Calculated properties

| Crystal | Symmetry | Case | Theory | Remark | Highest phonon wavenumber at q = 0 (without LO–TO splitting) [1/cm] |
|---|---|---|---|---|---|
| Zr2As | I4/mmm, No. 139 | at 16 gigapascals | DFT (PBEsol) | without LO-TO splitting | 305 |